Relaxed structures from a DFT study of these cases:
- tricarbonyl(trimethylenemethane)ruthenium adsorbed on a full inhibitor layer of imidazole (bound by imidazole → C3H3N2* + ½ H2; 6.1 per nm²) on bare Cu(111)
- the reaction Ru(tmm)(CO)3 → Ru(tmm)(CO)2* + CO* (Ru(tmm)(CO)3 = tricarbonyl(trimethylenemethane)ruthenium) at a full inhibitor layer of imidazole (bound by imidazole → C3H3N2* + ½ H2; 6.1 per nm²) on bare Cu(111)
- the reaction [C3H3N2]* + Ru(tmm)(CO)3 → [C3H3N2]Ru(tmm)(CO)2* + CO (Ru(tmm)(CO)3 = tricarbonyl(trimethylenemethane)ruthenium) at a full inhibitor layer of imidazole (bound by imidazole → C3H3N2* + ½ H2; 6.1 per nm²) on bare Cu(111)
- tricarbonyl(trimethylenemethane)ruthenium adsorbed on a full inhibitor layer of imidazole (bound by imidazole → C3H3N2* + ½ H2; 6.1 per nm²), less one molecule per cell, on bare Cu(111)
- the reaction Ru(tmm)(CO)3 → Ru(tmm)(CO)2* + CO* (Ru(tmm)(CO)3 = tricarbonyl(trimethylenemethane)ruthenium) at a full inhibitor layer of imidazole (bound by imidazole → C3H3N2* + ½ H2; 6.1 per nm²), less one molecule per cell, on bare Cu(111)
- the reaction [C3H3N2]* + Ru(tmm)(CO)3 → [C3H3N2]Ru(tmm)(CO)2* + CO (Ru(tmm)(CO)3 = tricarbonyl(trimethylenemethane)ruthenium) at a full inhibitor layer of imidazole (bound by imidazole → C3H3N2* + ½ H2; 6.1 per nm²), less one molecule per cell, on bare Cu(111)

They can include metastable forms and reference structures, such as a clean host or a free molecule. Learned potentials proposed many of the starting structures, and made any amorphous part.

A slab (C31Cu108H30N16O3Ru), relaxed in r2SCAN+rVV10 with the first 54 atoms held:
189
Lattice="13.0813 0 0 -6.5407 11.3288 0 0 0 30" pbc="T T F"
Cu 2.907 0 6
Cu 7.267 0 6
Cu 11.628 0 6
Cu 0.727 1.259 6
Cu 5.087 1.259 6
Cu 9.448 1.259 6
Cu -1.454 2.518 6
Cu 2.907 2.518 6
Cu 7.267 2.518 6
Cu 0.727 3.776 6
Cu 5.087 3.776 6
Cu 9.448 3.776 6
Cu -1.454 5.035 6
Cu 2.907 5.035 6
Cu 7.267 5.035 6
Cu -3.634 6.294 6
Cu 0.727 6.294 6
Cu 5.087 6.294 6
Cu -1.454 7.553 6
Cu 2.907 7.553 6
Cu 7.267 7.553 6
Cu -3.634 8.811 6
Cu 0.727 8.811 6
Cu 5.087 8.811 6
Cu -5.814 10.07 6
Cu -1.453 10.07 6
Cu 2.907 10.07 6
Cu 1.454 0 8.056
Cu 5.814 0 8.056
Cu 10.174 0 8.056
Cu -0.727 1.259 8.056
Cu 3.634 1.259 8.056
Cu 7.994 1.259 8.056
Cu 1.454 2.518 8.056
Cu 5.814 2.518 8.056
Cu 10.174 2.518 8.056
Cu -0.727 3.776 8.056
Cu 3.634 3.776 8.056
Cu 7.994 3.776 8.056
Cu -2.907 5.035 8.056
Cu 1.454 5.035 8.056
Cu 5.814 5.035 8.056
Cu -0.727 6.294 8.056
Cu 3.634 6.294 8.056
Cu 7.994 6.294 8.056
Cu -2.907 7.553 8.056
Cu 1.454 7.553 8.056
Cu 5.814 7.553 8.056
Cu -5.087 8.811 8.056
Cu -0.727 8.811 8.056
Cu 3.634 8.811 8.056
Cu -2.907 10.07 8.056
Cu 1.454 10.07 8.056
Cu 5.814 10.07 8.056
Cu -0.002 5.014 10.046
Cu 4.361 0.011 10.129
Cu 2.184 1.246 10.108
Cu 10.905 1.232 10.12
Cu 6.539 1.27 10.116
Cu -0.037 2.505 10.092
Cu 4.339 2.508 10.065
Cu 8.73 2.504 10.131
Cu 2.177 3.797 10.077
Cu 6.551 3.774 10.119
Cu 10.886 3.763 10.076
Cu 4.342 5.008 10.098
Cu -2.183 6.297 10.108
Cu 2.166 6.291 10.093
Cu 6.532 6.288 10.052
Cu 8.726 7.54 10.128
Cu -0.037 7.565 10.122
Cu 4.347 7.569 10.125
Cu -2.208 8.771 10.14
Cu 2.177 8.762 10.108
Cu -0.017 10.046 10.093
Cu -4.371 10.071 10.134
Cu 2.149 11.285 10.101
Cu 6.548 11.298 10.076
Cu 8.748 5.026 10.153
Cu 6.543 8.799 10.169
Cu 4.333 10.057 10.166
Cu 5.086 6.234 12.048
Cu 11.701 0.013 12.143
Cu 7.098 0.057 12.113
Cu 9.43 1.039 12.078
Cu 0.706 1.292 12.081
Cu 2.838 2.598 12.134
Cu 0.693 3.774 12.105
Cu 5.023 3.778 12.128
Cu -1.395 5.037 12.053
Cu 7.251 5.049 12.113
Cu 0.649 6.27 12.053
Cu 0.733 8.726 12.133
Cu -1.492 10.034 12.061
Cu 2.93 0.132 12.189
Cu 5.01 1.364 12.174
Cu -1.461 2.569 12.221
Cu 7.41 2.562 12.164
Cu 9.538 3.836 12.217
Cu -3.398 6.355 12.19
Cu 2.898 7.43 12.249
Cu 7.247 7.477 12.154
Cu 5.061 8.684 12.229
Cu -3.692 8.824 12.167
Cu 2.879 9.91 12.2
Cu -5.795 10.113 12.245
Cu 2.876 5.068 12.251
C 1.639 3.238 13.633
C 7.643 6.238 13.718
C 5.343 2.594 13.776
C 10.187 2.852 13.837
C 1.703 9.748 13.815
C 5.936 10.562 13.816
N 9.771 1.561 13.903
H -1.253 7.383 13.85
C -3.962 9.59 13.929
N 0.742 10.704 13.942
N 6.682 2.653 14.007
C 3.146 6.319 13.968
Cu -0.106 4.718 14.113
N 8.966 6.194 14.055
N 5.383 9.351 14.088
N -3.542 10.872 14.091
H 1.144 6.586 14.592
N 4.239 6.034 14.715
O 1.834 3.156 14.817
H 5.876 6.085 14.821
N -1.157 7.214 14.848
N 6.926 6.13 14.867
N 2.099 6.379 14.857
N 4.734 2.772 14.99
N 6.188 11.155 15.023
H 3.732 2.889 15.108
N 10.531 3.193 15.121
N 1.945 9.304 15.09
H 0.049 0.744 15.151
C 9.868 1.11 15.181
N -4.335 9.152 15.165
C 6.897 2.872 15.332
H 2.622 8.595 15.319
C 0.396 10.839 15.252
H -2.154 4.089 15.382
C -0.801 5.994 15.379
C 9.047 6.043 15.408
H -4.633 8.209 15.375
C 5.298 9.202 15.442
C -3.628 11.205 15.416
H 9.625 0.101 15.459
H 6.186 0.209 15.581
H -1.737 9.129 15.614
H 3.178 0.849 15.792
H 7.884 2.958 15.754
C -1.439 8.118 15.826
H -3.104 5.992 15.944
C 7.772 6.003 15.925
H 4.913 8.305 15.902
C 10.338 2.129 15.96
C 5.679 2.952 15.96
C 3.853 5.912 16.022
C 1.151 9.962 15.987
C 5.792 10.335 16.038
C 2.504 6.124 16.129
C -4.113 10.125 16.101
N -0.851 6.155 16.725
H 4.56 5.673 16.804
H 7.435 5.867 16.939
H 1.807 6.062 16.947
O 0.265 2.159 17.043
H 10.545 2.176 17.013
H 5.421 3.112 16.994
C -1.247 7.45 16.997
H 1.18 9.755 17.043
H -4.32 9.978 17.147
H 5.897 10.615 17.072
C -0.112 3.194 17.403
H -1.385 7.8 18.005
C 10.52 4.369 18.329
Ru -0.718 4.706 18.336
O 9.386 4.179 18.45
H 1.582 6.309 19.042
H 2.04 4.535 19.199
C 1.267 5.293 19.252
H -0.54 7.13 19.888
C -0.841 6.108 20.093
H 0.417 2.955 20.237
C 0.18 5.111 20.159
C -0.3 3.767 20.281
H -1.727 5.99 20.706
H -1.178 3.583 20.889

A slab (C30Cu108H30N16O2Ru), relaxed in r2SCAN+rVV10 with the first 54 atoms held:
187
Lattice="13.0813 0 0 -6.5407 11.3288 0 0 0 30" pbc="T T F"
Cu 2.907 0 6
Cu 7.267 0 6
Cu 11.628 0 6
Cu 0.727 1.259 6
Cu 5.087 1.259 6
Cu 9.448 1.259 6
Cu -1.454 2.518 6
Cu 2.907 2.518 6
Cu 7.267 2.518 6
Cu 0.727 3.776 6
Cu 5.087 3.776 6
Cu 9.448 3.776 6
Cu -1.454 5.035 6
Cu 2.907 5.035 6
Cu 7.267 5.035 6
Cu -3.634 6.294 6
Cu 0.727 6.294 6
Cu 5.087 6.294 6
Cu -1.454 7.553 6
Cu 2.907 7.553 6
Cu 7.267 7.553 6
Cu -3.634 8.811 6
Cu 0.727 8.811 6
Cu 5.087 8.811 6
Cu -5.814 10.07 6
Cu -1.453 10.07 6
Cu 2.907 10.07 6
Cu 1.454 0 8.056
Cu 5.814 0 8.056
Cu 10.174 0 8.056
Cu -0.727 1.259 8.056
Cu 3.634 1.259 8.056
Cu 7.994 1.259 8.056
Cu 1.454 2.518 8.056
Cu 5.814 2.518 8.056
Cu 10.174 2.518 8.056
Cu -0.727 3.776 8.056
Cu 3.634 3.776 8.056
Cu 7.994 3.776 8.056
Cu -2.907 5.035 8.056
Cu 1.454 5.035 8.056
Cu 5.814 5.035 8.056
Cu -0.727 6.294 8.056
Cu 3.634 6.294 8.056
Cu 7.994 6.294 8.056
Cu -2.907 7.553 8.056
Cu 1.454 7.553 8.056
Cu 5.814 7.553 8.056
Cu -5.087 8.811 8.056
Cu -0.727 8.811 8.056
Cu 3.634 8.811 8.056
Cu -2.907 10.07 8.056
Cu 1.454 10.07 8.056
Cu 5.814 10.07 8.056
Cu 4.35 2.499 10.046
Cu -0.004 5.017 10.022
Cu 6.533 6.283 10.048
Cu 4.363 0.005 10.127
Cu 2.181 1.232 10.102
Cu 10.917 1.245 10.124
Cu 6.545 1.257 10.148
Cu -0.035 2.508 10.093
Cu 10.871 3.747 10.082
Cu 2.174 3.799 10.099
Cu 6.56 3.765 10.126
Cu 4.35 5.007 10.079
Cu -2.203 6.307 10.097
Cu 2.17 6.291 10.079
Cu 8.721 7.543 10.131
Cu -0.046 7.556 10.121
Cu 4.342 7.574 10.138
Cu -2.201 8.78 10.132
Cu 2.17 8.761 10.093
Cu -0.018 10.044 10.115
Cu -4.366 10.066 10.13
Cu -6.534 11.316 10.07
Cu 2.148 11.284 10.099
Cu 8.72 2.504 10.155
Cu 8.748 5.019 10.173
Cu 6.534 8.8 10.158
Cu 4.335 10.063 10.166
Cu -1.404 5.045 11.973
Cu 0.665 6.236 12.017
Cu 5.073 6.234 12.042
Cu 11.713 0.016 12.145
Cu 9.462 1.036 12.061
Cu 0.723 1.333 12.102
Cu 2.838 2.579 12.075
Cu 5.021 3.773 12.095
Cu 7.233 5.047 12.127
Cu 7.229 7.487 12.141
Cu 0.722 8.7 12.128
Cu -1.494 10.045 12.084
Cu 7.127 0.042 12.174
Cu 2.912 0.139 12.195
Cu 5.012 1.356 12.172
Cu 7.403 2.548 12.221
Cu 0.719 3.779 12.159
Cu 2.888 5.031 12.214
Cu -3.429 6.332 12.204
Cu -3.687 8.807 12.157
Cu 2.867 9.889 12.175
Cu -5.798 10.124 12.178
Cu -1.406 2.576 12.262
Cu 9.539 3.822 12.292
Cu 2.859 7.397 12.266
Cu 5.034 8.681 12.255
C 7.58 6.273 13.724
C 5.274 2.665 13.757
H -1.172 7.115 13.779
C 1.655 9.582 13.782
C 6.042 10.539 13.778
N 9.828 1.501 13.881
C -3.702 9.558 13.931
C 9.961 2.849 13.966
C 3.055 6.137 13.965
N 0.824 10.639 14.006
N 6.596 2.615 14.07
Cu -0.734 4.249 14.083
N 8.897 6.204 14.069
N 5.435 9.367 14.106
N -3.25 10.833 14.056
H 1.064 5.588 14.491
N 2.006 5.825 14.8
N 4.131 6.309 14.774
H 5.801 6.263 14.838
N -1.099 6.959 14.781
N 4.607 2.936 14.925
N 6.85 6.21 14.871
H 0.297 0.717 15.029
H 3.615 3.123 14.971
N 1.959 9.074 15.021
N 6.396 11.14 14.955
C 9.986 0.932 15.109
H 2.565 8.28 15.172
N -4.058 9.154 15.18
N 10.192 3.099 15.297
C -0.916 5.719 15.342
C 0.62 10.774 15.345
H 3.41 11.195 15.255
C 6.741 2.852 15.405
C 8.966 6.09 15.429
H -4.383 8.225 15.409
C -3.298 11.194 15.379
H -1.358 8.966 15.486
C 5.419 9.253 15.465
H 3.564 0.832 15.727
H 10.339 4.02 15.685
C -1.209 7.928 15.729
H 6.537 0.222 15.758
H 7.704 2.865 15.89
C 7.686 6.095 15.937
C 10.209 1.925 16.013
C 5.5 3.058 15.954
H -3.186 6.052 15.973
H 4.992 8.401 15.966
C 1.332 9.796 15.994
C 6.014 10.365 16.007
C 2.4 5.782 16.099
C 3.736 6.092 16.067
C -3.793 10.141 16.094
O 0.407 2.244 16.671
N -0.903 5.932 16.683
H 1.713 5.539 16.894
H 4.428 6.161 16.895
C -1.085 7.278 16.921
H 5.194 3.281 16.962
H 7.338 6.005 16.953
H 1.429 9.56 17.04
H 6.189 10.659 17.028
H 10.38 1.896 17.074
H -3.975 10.015 17.148
C -0.105 3.128 17.22
H -1.127 7.679 17.918
C 10.44 4.133 18.299
Ru -0.803 4.5 18.29
O 9.309 3.932 18.436
H 1.43 6.158 19.014
H 1.951 4.4 19.169
C 1.151 5.13 19.221
H -0.718 6.899 19.891
C 0.068 4.899 20.126
C -0.984 5.864 20.071
H 0.385 2.753 20.171
C -0.361 3.537 20.227
H -1.869 5.703 20.674
H -1.233 3.31 20.828
